Relaxed structures from a DFT study of Co substituting for Ni at the Σ5 (210)[001] symmetric tilt grain boundary in CsCl-type NiAl

They can include metastable forms and reference structures, such as a clean host or a free molecule. Learned potentials proposed many of the starting structures, and made any amorphous part.

A periodic cell (Al88CoNi87, net moment 1.3 μB), relaxed in r2SCAN with the first 24 atoms held:
176
Lattice="5.7275 6.4036 0 -5.7275 6.4036 0 0 0 28.8485" pbc="T T T"
Al -2.148 4.396 0.746
Al 0.716 4.396 0.746
Al 3.58 4.396 0.746
Al 0.716 10.8 0.746
Ni -3.58 6.177 1.605
Ni -0.716 6.177 1.605
Ni 2.148 6.177 1.605
Ni 5.012 6.177 1.605
Al 0.716 1.721 1.888
Al -2.148 8.125 1.888
Al 0.716 8.125 1.888
Al 3.58 8.125 1.888
Ni -2.148 4.043 27.233
Ni 0.716 4.044 27.233
Ni 3.58 4.043 27.233
Ni 0.716 10.447 27.233
Al -0.716 2.226 28.099
Al -3.58 8.63 28.099
Al -0.716 8.63 28.099
Al 2.148 8.63 28.099
Ni -5.012 6.721 28.502
Ni -2.148 6.721 28.502
Ni 0.716 6.721 28.502
Ni 3.58 6.721 28.502
Ni -0.715 3.614 2.638
Ni 2.148 3.614 2.638
Ni -0.716 10.017 2.638
Ni 2.148 10.017 2.638
Al -2.148 5.539 3.388
Al 0.716 5.539 3.388
Al 3.58 5.539 3.389
Al 0.716 11.942 3.388
Ni -0.716 1.115 3.923
Ni -3.58 7.518 3.923
Ni -0.716 7.518 3.923
Ni 2.148 7.518 3.923
Al -2.148 2.991 4.578
Al 0.716 2.991 4.578
Al -2.148 9.394 4.578
Al 0.715 9.394 4.578
Ni -3.58 4.888 5.264
Ni -0.716 4.888 5.264
Ni 2.148 4.888 5.265
Ni -0.716 11.292 5.265
Al -5.013 6.83 5.872
Al -2.149 6.83 5.871
Al 0.716 6.83 5.872
Al 3.579 6.83 5.872
Ni -0.717 2.332 6.487
Ni -3.58 8.735 6.486
Ni -0.717 8.735 6.486
Ni 2.147 8.736 6.487
Al -2.149 4.266 7.172
Al 0.715 4.265 7.172
Al 3.579 4.264 7.172
Al 0.714 10.668 7.172
Ni -3.582 6.203 7.809
Ni -0.717 6.203 7.809
Ni 2.147 6.202 7.809
Ni 5.009 6.202 7.809
Al 0.714 1.719 8.432
Al -2.15 8.122 8.433
Al 0.715 8.123 8.432
Al 3.578 8.123 8.432
Ni -0.717 3.657 9.089
Ni 2.146 3.654 9.091
Ni -0.719 10.057 9.091
Ni 2.145 10.06 9.089
Al -2.15 5.561 9.736
Al 0.715 5.559 9.737
Al 3.578 5.558 9.738
Al 0.712 11.962 9.737
Ni -0.72 1.069 10.37
Ni -3.584 7.474 10.371
Ni -0.717 7.473 10.371
Ni 2.147 7.473 10.37
Al -2.15 3 10.966
Al 0.713 2.999 10.969
Al -2.15 9.4 10.972
Al 0.714 9.402 10.969
Ni -3.584 4.888 11.678
Ni -0.717 4.888 11.678
Ni 2.148 4.884 11.683
Ni -0.721 11.288 11.683
Al -5.016 6.829 12.301
Al -2.151 6.831 12.303
Al 0.715 6.829 12.301
Al 3.577 6.828 12.303
Ni -0.722 2.35 12.806
Ni -3.585 8.753 12.81
Ni -0.716 8.753 12.81
Ni 2.149 8.753 12.806
Al -2.15 4.171 13.671
Al 0.711 4.166 13.672
Al 3.577 4.16 13.689
Al 0.716 10.569 13.673
Ni -3.585 6.078 14.075
Ni -0.715 6.078 14.075
Ni 2.146 6.075 14.078
Ni 5.009 6.074 14.078
Al -0.718 1.998 15.166
Al -3.575 8.404 15.177
Al -0.729 8.404 15.177
Al 2.143 8.401 15.166
Ni -5.017 6.615 16.028
Ni -2.151 6.615 16.026
Ni 0.715 6.615 16.028
Ni 3.576 6.622 16.026
Al -3.583 4.671 16.309
Al -0.72 4.671 16.31
Al 2.149 4.669 16.317
Al -0.724 11.072 16.317
Ni -2.152 2.778 17.06
Ni 0.711 2.781 17.062
Co -2.152 9.19 17.068
Ni 0.713 9.184 17.061
Al -0.715 0.855 17.81
Al -3.578 7.266 17.808
Al -0.724 7.266 17.808
Al 2.141 7.259 17.81
Ni -2.151 5.276 18.348
Ni 0.704 5.285 18.349
Ni 0.723 11.688 18.348
Ni 3.577 5.291 18.354
Al -0.72 3.4 19.004
Al 2.145 3.407 18.998
Al -0.719 9.811 18.998
Al 2.147 9.803 19.004
Ni 0.716 1.503 19.691
Ni -2.15 7.916 19.685
Ni 0.711 7.906 19.691
Ni 3.577 7.892 19.683
Al -3.579 5.967 20.296
Al -0.721 5.968 20.296
Al 2.142 5.966 20.298
Al 5.014 5.966 20.298
Ni -2.15 4.059 20.91
Ni 0.713 4.061 20.908
Ni 3.578 4.063 20.915
Ni 0.715 10.465 20.908
Al -0.719 2.128 21.595
Al -3.582 8.535 21.597
Al -0.716 8.535 21.597
Al 2.148 8.532 21.595
Ni -5.013 6.596 22.233
Ni -2.149 6.603 22.227
Ni 0.714 6.596 22.233
Ni 3.578 6.592 22.233
Al -3.579 4.676 22.855
Al -0.719 4.676 22.855
Al 2.144 4.675 22.858
Al -0.715 11.078 22.858
Ni -2.149 2.74 23.515
Ni 0.713 2.738 23.514
Ni -2.149 9.144 23.515
Ni 0.717 9.142 23.514
Al -0.717 0.834 24.161
Al -3.58 7.239 24.16
Al -0.717 7.239 24.16
Al 2.147 7.238 24.161
Ni -2.148 5.326 24.796
Ni 0.714 5.325 24.795
Ni 3.579 5.324 24.794
Ni 0.717 11.728 24.795
Al -0.716 3.395 25.394
Al 2.147 3.395 25.394
Al -0.716 9.798 25.394
Al 2.148 9.799 25.394
Ni 0.716 1.506 26.105
Ni -2.148 7.91 26.105
Ni 0.716 7.91 26.105
Ni 3.58 7.91 26.105
Al -3.58 5.968 26.727
Al -0.716 5.968 26.727
Al 2.148 5.968 26.727
Al 5.012 5.967 26.727

A periodic cell (Al88CoNi87, net moment 1.5 μB), relaxed in r2SCAN with the first 24 atoms held:
176
Lattice="5.7275 6.4036 0 -5.7275 6.4036 0 0 0 28.8485" pbc="T T T"
Al -2.148 4.396 0.746
Al 0.716 4.396 0.746
Al 3.58 4.396 0.746
Al 0.716 10.8 0.746
Ni -3.58 6.177 1.605
Ni -0.716 6.177 1.605
Ni 2.148 6.177 1.605
Ni 5.012 6.177 1.605
Al 0.716 1.721 1.888
Al -2.148 8.125 1.888
Al 0.716 8.125 1.888
Al 3.58 8.125 1.888
Ni -2.148 4.043 27.233
Ni 0.716 4.044 27.233
Ni 3.58 4.043 27.233
Ni 0.716 10.447 27.233
Al -0.716 2.226 28.099
Al -3.58 8.63 28.099
Al -0.716 8.63 28.099
Al 2.148 8.63 28.099
Ni -5.012 6.721 28.502
Ni -2.148 6.721 28.502
Ni 0.716 6.721 28.502
Ni 3.58 6.721 28.502
Ni -0.716 3.614 2.637
Ni 2.148 3.614 2.638
Ni -0.716 10.016 2.638
Ni 2.148 10.017 2.638
Al -2.147 5.539 3.388
Al 0.716 5.539 3.388
Al 3.579 5.537 3.388
Al 0.717 11.941 3.388
Ni -0.716 1.112 3.923
Ni -3.579 7.517 3.922
Ni -0.716 7.519 3.924
Ni 2.147 7.517 3.923
Al -2.147 2.989 4.577
Al 0.715 2.989 4.577
Al -2.148 9.393 4.579
Al 0.716 9.393 4.579
Ni -3.577 4.885 5.263
Ni -0.716 4.887 5.263
Ni 2.145 4.885 5.263
Ni -0.716 11.29 5.263
Al -5.01 6.825 5.868
Al -2.147 6.828 5.872
Al 0.714 6.828 5.872
Al 3.577 6.825 5.869
Ni -0.717 2.324 6.483
Ni -3.584 8.731 6.485
Ni -0.717 8.742 6.496
Ni 2.15 8.731 6.485
Al -2.146 4.258 7.171
Al 0.712 4.258 7.171
Al 3.574 4.261 7.168
Al 0.719 10.665 7.168
Ni -3.58 6.194 7.808
Ni -0.718 6.195 7.808
Ni 2.145 6.194 7.808
Ni 5.01 6.194 7.799
Al 0.715 1.707 8.429
Al -2.151 8.113 8.429
Al 0.716 8.113 8.429
Al 3.577 8.111 8.429
Ni -0.718 3.628 9.092
Ni 2.143 3.642 9.085
Ni -0.718 10.046 9.077
Ni 2.149 10.045 9.084
Al -2.147 5.548 9.732
Al 0.711 5.548 9.732
Al 3.577 5.55 9.734
Al 0.715 11.953 9.734
Ni -0.718 1.06 10.369
Ni -3.575 7.471 10.368
Ni -0.718 7.464 10.364
Ni 2.139 7.471 10.368
Al -2.151 2.989 10.97
Al 0.714 2.989 10.97
Al -2.146 9.399 10.969
Al 0.709 9.399 10.969
Ni -3.577 4.881 11.678
Ni -0.718 4.878 11.682
Ni 2.14 4.881 11.678
Co -0.718 11.29 11.657
Al -5.017 6.817 12.299
Al -2.151 6.823 12.299
Al 0.714 6.824 12.299
Al 3.58 6.817 12.3
Ni -0.718 2.344 12.812
Ni -3.586 8.744 12.809
Ni -0.718 8.742 12.81
Ni 2.149 8.744 12.808
Al -2.149 4.165 13.678
Al 0.713 4.164 13.678
Al 3.585 4.171 13.654
Al 0.706 10.574 13.654
Ni -3.581 6.077 14.08
Ni -0.717 6.085 14.077
Ni 2.144 6.076 14.08
Ni 5.01 6.082 14.088
Al -0.719 2.002 15.175
Al -3.583 8.406 15.171
Al -0.719 8.403 15.172
Al 2.144 8.406 15.171
Ni -5.012 6.627 16.033
Ni -2.155 6.624 16.032
Ni 0.716 6.624 16.033
Ni 3.574 6.626 16.032
Al -3.586 4.675 16.311
Al -0.719 4.678 16.311
Al 2.147 4.675 16.311
Al -0.719 11.081 16.311
Ni -2.154 2.787 17.063
Ni 0.713 2.787 17.063
Ni -2.15 9.187 17.063
Ni 0.71 9.187 17.063
Al -0.719 0.86 17.814
Al -3.582 7.263 17.816
Al -0.719 7.26 17.814
Al 2.145 7.263 17.816
Ni -2.151 5.28 18.348
Ni 0.714 5.28 18.348
Ni 3.578 5.282 18.349
Ni 0.713 11.686 18.349
Al -0.719 3.406 19.004
Al 2.146 3.406 19.005
Al -0.719 9.81 19.004
Al 2.144 9.81 19.005
Ni 0.713 1.509 19.691
Ni -2.15 7.911 19.69
Ni 0.713 7.911 19.69
Ni 3.577 7.912 19.691
Al -3.582 5.97 20.297
Al -0.718 5.969 20.296
Al 2.146 5.97 20.297
Al 5.01 5.97 20.297
Ni -2.15 4.064 20.912
Ni 0.714 4.064 20.912
Ni 3.578 4.065 20.912
Ni 0.714 10.468 20.912
Al -0.718 2.131 21.598
Al -3.581 8.534 21.598
Al -0.717 8.534 21.598
Al 2.146 8.534 21.598
Ni -5.013 6.596 22.234
Ni -2.149 6.596 22.234
Ni 0.714 6.596 22.234
Ni 3.578 6.596 22.234
Al -3.581 4.676 22.858
Al -0.717 4.676 22.858
Al 2.146 4.676 22.858
Al -0.717 11.079 22.858
Ni -2.149 2.739 23.516
Ni 0.715 2.739 23.516
Ni -2.149 9.143 23.516
Ni 0.715 9.143 23.516
Al -0.717 0.835 24.162
Al -3.58 7.239 24.162
Al -0.717 7.239 24.162
Al 2.147 7.239 24.162
Ni -2.148 5.325 24.796
Ni 0.715 5.325 24.796
Ni 3.579 5.325 24.796
Ni 0.716 11.728 24.796
Al -0.716 3.395 25.395
Al 2.147 3.395 25.395
Al -0.716 9.799 25.395
Al 2.148 9.799 25.395
Ni 0.716 1.506 26.105
Ni -2.148 7.91 26.105
Ni 0.716 7.91 26.106
Ni 3.58 7.91 26.105
Al -3.58 5.968 26.728
Al -0.716 5.968 26.728
Al 2.148 5.968 26.728
Al 5.012 5.967 26.728

A periodic cell (Al88CoNi87, net moment 1.1 μB), relaxed in r2SCAN with the first 24 atoms held:
176
Lattice="5.7275 6.4036 0 -5.7275 6.4036 0 0 0 28.8485" pbc="T T T"
Al -2.148 4.396 0.746
Al 0.716 4.396 0.746
Al 3.58 4.396 0.746
Al 0.716 10.8 0.746
Ni -3.58 6.177 1.605
Ni -0.716 6.177 1.605
Ni 2.148 6.177 1.605
Ni 5.012 6.177 1.605
Al 0.716 1.721 1.888
Al -2.148 8.125 1.888
Al 0.716 8.125 1.888
Al 3.58 8.125 1.888
Ni -2.148 4.043 27.233
Ni 0.716 4.044 27.233
Ni 3.58 4.043 27.233
Ni 0.716 10.447 27.233
Al -0.716 2.226 28.099
Al -3.58 8.63 28.099
Al -0.716 8.63 28.099
Al 2.148 8.63 28.099
Ni -5.012 6.721 28.502
Ni -2.148 6.721 28.502
Ni 0.716 6.721 28.502
Ni 3.58 6.721 28.502
Ni -0.716 3.613 2.636
Ni 2.148 3.614 2.638
Ni -0.716 10.017 2.638
Ni 2.148 10.017 2.638
Al -2.147 5.539 3.389
Al 0.716 5.538 3.389
Al 3.58 5.538 3.389
Al 0.716 11.942 3.388
Ni -0.716 1.115 3.922
Ni -3.581 7.518 3.922
Ni -0.716 7.517 3.923
Ni 2.148 7.518 3.922
Al -2.148 2.992 4.578
Al 0.715 2.992 4.578
Al -2.148 9.394 4.578
Al 0.716 9.394 4.578
Ni -3.58 4.888 5.264
Ni -0.716 4.89 5.266
Ni 2.147 4.888 5.265
Ni -0.716 11.29 5.265
Al -5.013 6.83 5.87
Al -2.149 6.83 5.871
Al 0.716 6.829 5.872
Al 3.58 6.83 5.87
Ni -0.717 2.334 6.485
Ni -3.582 8.735 6.485
Ni -0.717 8.735 6.487
Ni 2.148 8.735 6.485
Al -2.15 4.265 7.173
Al 0.716 4.265 7.173
Al 3.578 4.262 7.172
Al 0.715 10.666 7.172
Ni -3.585 6.202 7.807
Ni -0.718 6.207 7.813
Ni 2.149 6.202 7.807
Ni 5.01 6.2 7.808
Al 0.712 1.717 8.431
Al -2.152 8.121 8.43
Al 0.717 8.121 8.431
Al 3.58 8.121 8.431
Ni -0.718 3.652 9.086
Ni 2.148 3.65 9.095
Ni -0.718 10.051 9.088
Ni 2.143 10.053 9.095
Al -2.151 5.557 9.734
Al 0.715 5.557 9.733
Al 3.577 5.553 9.734
Al 0.715 11.957 9.734
Ni -0.718 1.055 10.371
Ni -3.584 7.47 10.365
Ni -0.719 7.468 10.361
Ni 2.148 7.47 10.365
Al -2.146 2.997 10.965
Al 0.71 2.997 10.965
Al -2.148 9.397 10.979
Al 0.711 9.397 10.979
Ni -3.574 4.891 11.678
Ni -0.719 4.89 11.675
Ni 2.137 4.891 11.678
Ni -0.718 11.289 11.678
Al -5.017 6.824 12.3
Al -2.151 6.838 12.305
Al 0.714 6.838 12.304
Al 3.58 6.824 12.3
Ni -0.718 2.35 12.808
Ni -3.599 8.753 12.809
Co -0.718 8.75 12.816
Ni 2.162 8.752 12.809
Al -2.145 4.174 13.677
Al 0.708 4.174 13.677
Al 3.581 4.153 13.668
Al 0.709 10.556 13.668
Ni -3.594 6.07 14.076
Ni -0.718 6.093 14.076
Ni 2.157 6.07 14.076
Ni 5.01 6.07 14.082
Al -0.719 1.996 15.171
Al -3.582 8.402 15.168
Al -0.719 8.406 15.17
Al 2.143 8.402 15.169
Ni -5.013 6.62 16.03
Ni -2.158 6.62 16.028
Ni 0.721 6.62 16.028
Ni 3.575 6.619 16.03
Al -3.586 4.67 16.313
Al -0.719 4.676 16.306
Al 2.147 4.669 16.313
Al -0.719 11.079 16.327
Ni -2.15 2.781 17.061
Ni 0.71 2.781 17.061
Ni -2.151 9.182 17.068
Ni 0.711 9.182 17.068
Al -0.719 0.854 17.814
Al -3.584 7.259 17.814
Al -0.719 7.255 17.809
Al 2.146 7.259 17.814
Ni -2.151 5.278 18.347
Ni 0.714 5.278 18.347
Ni 3.575 5.279 18.352
Ni 0.716 11.683 18.352
Al -0.719 3.404 19.003
Al 2.144 3.403 19.005
Al -0.719 9.807 19.006
Al 2.146 9.806 19.005
Ni 0.712 1.507 19.69
Ni -2.149 7.909 19.686
Ni 0.712 7.909 19.686
Ni 3.578 7.91 19.69
Al -3.581 5.968 20.297
Al -0.718 5.967 20.295
Al 2.145 5.968 20.297
Al 5.01 5.968 20.297
Ni -2.149 4.062 20.912
Ni 0.714 4.062 20.912
Ni 3.577 4.063 20.913
Ni 0.715 10.467 20.913
Al -0.718 2.129 21.598
Al -3.581 8.532 21.597
Al -0.717 8.533 21.597
Al 2.146 8.532 21.597
Ni -5.013 6.594 22.235
Ni -2.149 6.594 22.233
Ni 0.714 6.594 22.233
Ni 3.578 6.594 22.235
Al -3.58 4.674 22.858
Al -0.717 4.675 22.858
Al 2.146 4.674 22.858
Al -0.717 11.078 22.858
Ni -2.149 2.738 23.515
Ni 0.715 2.738 23.515
Ni -2.148 9.142 23.515
Ni 0.715 9.142 23.515
Al -0.716 0.834 24.162
Al -3.58 7.238 24.162
Al -0.717 7.238 24.161
Al 2.147 7.238 24.162
Ni -2.148 5.324 24.796
Ni 0.715 5.324 24.796
Ni 3.579 5.324 24.796
Ni 0.716 11.727 24.796
Al -0.716 3.394 25.395
Al 2.147 3.394 25.395
Al -0.716 9.798 25.395
Al 2.148 9.798 25.395
Ni 0.716 1.506 26.105
Ni -2.148 7.91 26.105
Ni 0.716 7.91 26.105
Ni 3.58 7.91 26.105
Al -3.58 5.967 26.728
Al -0.716 5.968 26.728
Al 2.148 5.968 26.728
Al 5.012 5.967 26.728

A periodic cell (Al88CoNi87, net moment 1.8 μB), relaxed in r2SCAN with the first 24 atoms held:
176
Lattice="5.7275 6.4036 0 -5.7275 6.4036 0 0 0 28.8485" pbc="T T T"
Al -2.148 4.396 0.746
Al 0.716 4.396 0.746
Al 3.58 4.396 0.746
Al 0.716 10.8 0.746
Ni -3.58 6.177 1.605
Ni -0.716 6.177 1.605
Ni 2.148 6.177 1.605
Ni 5.012 6.177 1.605
Al 0.716 1.721 1.888
Al -2.148 8.125 1.888
Al 0.716 8.125 1.888
Al 3.58 8.125 1.888
Ni -2.148 4.043 27.233
Ni 0.716 4.044 27.233
Ni 3.58 4.043 27.233
Ni 0.716 10.447 27.233
Al -0.716 2.226 28.099
Al -3.58 8.63 28.099
Al -0.716 8.63 28.099
Al 2.148 8.63 28.099
Ni -5.012 6.721 28.502
Ni -2.148 6.721 28.502
Ni 0.716 6.721 28.502
Ni 3.58 6.721 28.502
Ni -0.716 3.614 2.638
Ni 2.148 3.615 2.638
Ni -0.716 10.018 2.638
Ni 2.148 10.018 2.638
Al -2.148 5.539 3.389
Al 0.716 5.539 3.388
Al 3.58 5.539 3.388
Al 0.716 11.943 3.388
Ni -0.715 1.115 3.923
Ni -3.579 7.519 3.923
Ni -0.717 7.519 3.923
Ni 2.147 7.519 3.923
Al -2.148 2.992 4.578
Al 0.717 2.992 4.578
Al -2.148 9.396 4.579
Al 0.715 9.395 4.578
Ni -3.58 4.888 5.265
Ni -0.716 4.888 5.265
Ni 2.147 4.89 5.264
Ni -0.716 11.294 5.264
Al -5.011 6.831 5.871
Al -2.148 6.83 5.873
Al 0.713 6.831 5.871
Al 3.579 6.832 5.87
Ni -0.715 2.333 6.485
Ni -3.579 8.737 6.487
Ni -0.718 8.737 6.487
Ni 2.145 8.737 6.485
Al -2.149 4.266 7.172
Al 0.717 4.266 7.173
Al 3.578 4.267 7.172
Al 0.712 10.67 7.172
Ni -3.582 6.201 7.811
Ni -0.717 6.201 7.811
Ni 2.147 6.207 7.805
Ni 5.009 6.207 7.805
Al 0.717 1.721 8.432
Al -2.15 8.122 8.435
Al 0.711 8.125 8.432
Al 3.578 8.129 8.427
Ni -0.714 3.657 9.09
Ni 2.149 3.656 9.094
Ni -0.721 10.06 9.094
Ni 2.142 10.061 9.09
Al -2.15 5.56 9.739
Al 0.719 5.563 9.735
Al 3.577 5.564 9.735
Al 0.709 11.966 9.735
Ni -0.725 1.084 10.362
Ni -3.582 7.469 10.377
Ni -0.718 7.469 10.377
Ni 2.152 7.488 10.362
Al -2.15 3.013 10.969
Al 0.715 3 10.972
Al -2.15 9.396 10.975
Al 0.711 9.404 10.972
Ni -3.592 4.894 11.682
Ni -0.709 4.894 11.682
Ni 2.153 4.888 11.677
Ni -0.726 11.291 11.677
Al -5.035 6.836 12.288
Al -2.15 6.819 12.316
Al 0.734 6.836 12.289
Al 3.577 6.836 12.299
Ni -0.73 2.366 12.812
Ni -3.587 8.738 12.812
Ni -0.715 8.738 12.811
Ni 2.156 8.77 12.812
Al -2.151 4.199 13.691
Al 0.724 4.161 13.666
Al 3.577 4.161 13.666
Al 0.702 10.564 13.666
Ni -3.63 6.091 14.075
Ni -0.672 6.091 14.076
Ni 2.15 6.073 14.074
Ni 5.004 6.073 14.075
Al -0.728 2.002 15.17
Al -3.613 8.432 15.178
Al -0.691 8.432 15.177
Al 2.153 8.405 15.17
Co -2.152 6.592 15.912
Ni -5.034 6.622 16.034
Ni 0.733 6.622 16.034
Ni 3.576 6.621 16.031
Al -3.609 4.661 16.334
Al -0.694 4.661 16.334
Al 2.15 4.668 16.318
Al -0.725 11.072 16.318
Ni -2.152 2.782 17.069
Ni 0.708 2.772 17.075
Ni -2.152 9.168 17.061
Ni 0.715 9.176 17.075
Al -0.725 0.852 17.821
Al -3.574 7.244 17.796
Al -0.728 7.245 17.796
Al 2.151 7.255 17.822
Ni -2.151 5.278 18.336
Ni 3.577 5.268 18.349
Ni 0.718 5.277 18.355
Ni 0.708 11.68 18.355
Al -0.719 3.401 19.011
Al 2.146 3.396 19.005
Al -0.72 9.799 19.005
Al 2.145 9.804 19.011
Ni 0.718 1.5 19.684
Ni -2.151 7.9 19.681
Ni 0.709 7.903 19.684
Ni 3.577 7.908 19.698
Al -3.582 5.963 20.294
Al -0.719 5.962 20.294
Al 2.147 5.964 20.299
Al 5.008 5.964 20.3
Ni -2.15 4.06 20.914
Ni 0.717 4.059 20.914
Ni 3.578 4.057 20.912
Ni 0.711 10.463 20.914
Al -0.715 2.126 21.598
Al -3.58 8.527 21.595
Al -0.719 8.527 21.595
Al 2.143 8.53 21.598
Ni -5.012 6.591 22.234
Ni -2.149 6.588 22.232
Ni 0.713 6.591 22.234
Ni 3.578 6.593 22.236
Al -3.582 4.671 22.858
Al -0.716 4.671 22.858
Al 2.147 4.672 22.858
Al -0.718 11.075 22.858
Ni -2.149 2.736 23.517
Ni 0.718 2.735 23.515
Ni -2.149 9.139 23.514
Ni 0.712 9.139 23.515
Al -0.716 0.833 24.162
Al -3.579 7.235 24.161
Al -0.718 7.235 24.161
Al 2.146 7.236 24.162
Ni -2.148 5.321 24.796
Ni 0.715 5.322 24.796
Ni 3.579 5.324 24.796
Ni 0.715 11.726 24.796
Al -0.715 3.393 25.395
Al 2.148 3.393 25.395
Al -0.717 9.797 25.395
Al 2.147 9.796 25.395
Ni 0.717 1.505 26.105
Ni -2.148 7.909 26.106
Ni 0.715 7.909 26.105
Ni 3.58 7.909 26.105
Al -3.58 5.967 26.728
Al -0.716 5.967 26.728
Al 2.148 5.967 26.728
Al 5.012 5.967 26.728

A periodic cell (Al88CoNi87, net moment 1.5 μB), relaxed in r2SCAN with the first 24 atoms held:
176
Lattice="5.7275 6.4036 0 -5.7275 6.4036 0 0 0 28.8485" pbc="T T T"
Al -2.148 4.396 0.746
Al 0.716 4.396 0.746
Al 3.58 4.396 0.746
Al 0.716 10.8 0.746
Ni -3.58 6.177 1.605
Ni -0.716 6.177 1.605
Ni 2.148 6.177 1.605
Ni 5.012 6.177 1.605
Al 0.716 1.721 1.888
Al -2.148 8.125 1.888
Al 0.716 8.125 1.888
Al 3.58 8.125 1.888
Ni -2.148 4.043 27.233
Ni 0.716 4.044 27.233
Ni 3.58 4.043 27.233
Ni 0.716 10.447 27.233
Al -0.716 2.226 28.099
Al -3.58 8.63 28.099
Al -0.716 8.63 28.099
Al 2.148 8.63 28.099
Ni -5.012 6.721 28.502
Ni -2.148 6.721 28.502
Ni 0.716 6.721 28.502
Ni 3.58 6.721 28.502
Ni -0.716 3.614 2.637
Ni 2.148 3.614 2.638
Ni -0.716 10.017 2.637
Ni 2.148 10.017 2.637
Al -2.148 5.538 3.388
Al 0.716 5.538 3.388
Al 3.58 5.538 3.388
Al 0.716 11.941 3.388
Ni -0.716 1.114 3.922
Ni -3.58 7.518 3.922
Ni -0.716 7.518 3.922
Ni 2.147 7.518 3.922
Al -2.148 2.99 4.577
Al 0.715 2.99 4.577
Al -2.149 9.394 4.577
Al 0.716 9.394 4.577
Ni -3.579 4.887 5.263
Ni -0.717 4.887 5.263
Ni 2.146 4.887 5.263
Ni -0.716 11.29 5.263
Al -5.012 6.828 5.87
Al -2.148 6.83 5.87
Al 0.714 6.829 5.87
Al 3.578 6.828 5.87
Ni -0.717 2.328 6.486
Ni -3.582 8.734 6.484
Ni -0.717 8.737 6.486
Ni 2.148 8.734 6.485
Al -2.147 4.262 7.171
Al 0.712 4.262 7.171
Al 3.576 4.263 7.17
Al 0.717 10.667 7.17
Ni -3.579 6.199 7.806
Ni -0.718 6.202 7.806
Ni 2.143 6.199 7.806
Ni 5.01 6.199 7.805
Al 0.714 1.714 8.431
Al -2.15 8.121 8.429
Al 0.714 8.121 8.429
Al 3.577 8.118 8.431
Ni -0.719 3.646 9.092
Ni 2.141 3.651 9.088
Ni -0.719 10.06 9.085
Ni 2.149 10.054 9.088
Al -2.148 5.554 9.734
Al 0.71 5.554 9.734
Al 3.574 5.557 9.731
Al 0.717 11.961 9.732
Ni -0.719 1.064 10.368
Ni -3.578 7.471 10.368
Ni -0.719 7.471 10.363
Ni 2.14 7.471 10.368
Al -2.153 2.991 10.972
Al 0.715 2.991 10.972
Al -2.148 9.403 10.964
Al 0.71 9.403 10.964
Ni -3.581 4.884 11.677
Ni -0.719 4.871 11.684
Ni 2.142 4.884 11.677
Ni -0.719 11.294 11.666
Al -5.008 6.827 12.299
Al -2.143 6.825 12.294
Al 0.704 6.825 12.293
Al 3.569 6.827 12.298
Ni -0.72 2.339 12.816
Ni -3.567 8.754 12.808
Ni -0.719 8.753 12.806
Ni 2.128 8.753 12.808
Al -2.152 4.158 13.673
Al 0.714 4.157 13.673
Al 3.583 4.18 13.669
Al 0.706 10.584 13.669
Ni -3.561 6.079 14.074
Ni -0.718 6.072 14.083
Ni 2.122 6.079 14.074
Co 5.008 6.116 14.107
Al -0.719 2.018 15.185
Al -3.582 8.402 15.169
Al -0.719 8.396 15.17
Al 2.143 8.402 15.17
Ni -5.004 6.613 16.023
Ni -2.158 6.62 16.035
Ni 0.72 6.62 16.036
Ni 3.566 6.613 16.022
Al -3.58 4.667 16.314
Al -0.719 4.677 16.318
Al 2.141 4.666 16.315
Al -0.719 11.065 16.317
Ni -2.152 2.782 17.07
Ni 0.712 2.782 17.07
Ni -2.153 9.178 17.067
Ni 0.714 9.178 17.067
Al -0.719 0.849 17.807
Al -3.583 7.258 17.819
Al -0.719 7.256 17.816
Al 2.146 7.258 17.819
Ni 3.576 5.277 18.347
Ni 0.715 11.681 18.347
Ni -2.151 5.279 18.353
Ni 0.714 5.279 18.353
Al -0.719 3.403 19.006
Al 2.146 3.402 19.008
Al -0.718 9.806 19.005
Al 2.145 9.806 19.008
Ni 0.709 1.504 19.688
Ni -2.15 7.908 19.691
Ni 0.714 7.908 19.691
Ni 3.581 7.907 19.688
Al -3.582 5.966 20.299
Al -0.718 5.967 20.299
Al 2.147 5.966 20.299
Al 5.01 5.964 20.296
Ni -2.15 4.061 20.914
Ni 0.714 4.061 20.914
Ni 3.578 4.06 20.915
Ni 0.714 10.464 20.915
Al -0.717 2.128 21.599
Al -3.582 8.531 21.598
Al -0.717 8.531 21.599
Al 2.147 8.531 21.598
Ni -5.013 6.593 22.234
Ni -2.15 6.594 22.235
Ni 0.715 6.594 22.235
Ni 3.579 6.593 22.234
Al -3.581 4.674 22.859
Al -0.717 4.674 22.859
Al 2.147 4.674 22.859
Al -0.717 11.077 22.859
Ni -2.149 2.737 23.516
Ni 0.715 2.737 23.516
Ni -2.149 9.141 23.517
Ni 0.716 9.141 23.517
Al -0.716 0.833 24.162
Al -3.581 7.237 24.162
Al -0.716 7.237 24.162
Al 2.148 7.237 24.162
Ni -2.148 5.324 24.797
Ni 0.716 5.324 24.797
Ni 3.579 5.323 24.797
Ni 0.715 11.727 24.797
Al -0.716 3.394 25.395
Al 2.147 3.394 25.395
Al -0.716 9.797 25.395
Al 2.148 9.797 25.395
Ni 0.716 1.506 26.106
Ni -2.148 7.909 26.105
Ni 0.716 7.909 26.105
Ni 3.58 7.909 26.106
Al -3.58 5.967 26.728
Al -0.716 5.967 26.728
Al 2.148 5.967 26.728
Al 5.012 5.967 26.728
